DFT results

monoclinic Tl2KCs3Br6 [C2/m, no. 12] by r²SCAN+rVV10 -> Bader volume averaged over Cs sites 40.1 Å3, Bader volume averaged over K sites 22.6 Å3, Bader volume averaged over Tl sites 34.3 Å3, Bader volume averaged over Br sites 45.2 Å3